Crystal & Space group & Theory & Calculated least direct gap [eV] & Calculated band gap with spin-orbit coupling [eV] \\
\hline
Sr2CuNpO6 & C2/m & r2SCAN & 1.47 & 1.06 \\